First-principles data

Task: estimate the r²SCAN+SOC result for NaGaIn2Br6 (space group R-3).
Answer: electron band mass 0.88 mₑ

Q: What does MVS give for FrKAg2Te2 (space group P-3m1)?
A: The electron band mass is 0.19 mₑ.

Q: What does LDA+U give for TlMgZnBO3Br2 (space group R3)?
A: The electron band mass is 0.54 mₑ.

Task: estimate the PBEsol result for InB4PAs4 (space group I-4).
Answer: electron band mass 0.34 mₑ

Q: What does HSE06 give for BaSrCa2S4 (space group Cmmm) (remark: doubtful)?
A: The electron band mass is 0.42 mₑ.

Task: estimate the LDA result for In4Se3S (space group R3m).
Answer: electron band mass 0.07 mₑ

Task: estimate the r²SCAN result for CsCuS (space group Cmcm) (remark: doubtful: two programs disagree under PBEsol).
Answer: electron band mass 0.55 mₑ

Task: estimate the r²SCAN result for InGaScAsS3 (space group Cm) (remark: doubtful).
Answer: electron band mass 0.25 mₑ

Task: estimate the PBEsol result for Be4ZnS5 (space group R3m).
Answer: electron band mass 0.38 mₑ

Task: estimate the PBEsol+D3(BJ) result for Na2AgCl3 (space group Immm).
Answer: electron band mass 0.36 mₑ

Q: What does WC give for CdAg2ZrS4 (space group I-4)?
A: The electron band mass is 0.61 mₑ.

Q: What does TPSS give for K3In2Cl5 (space group I4/mmm)?
A: The electron band mass is 0.40 mₑ.

Task: estimate the PBEsol result for BaCa3Se4 (space group P4/mmm).
Answer: electron band mass 0.39 mₑ

Task: estimate the r²SCAN result for K2WO4 (space group Fd-3m).
Answer: electron band mass 0.57 mₑ

Q: What does r²SCAN+rVV10 give for BaPb2O3 (space group Immm)?
A: The electron band mass is 0.29 mₑ.

Task: estimate the HSE06 result for YInS2 (space group R-3m).
Answer: electron band mass 0.91 mₑ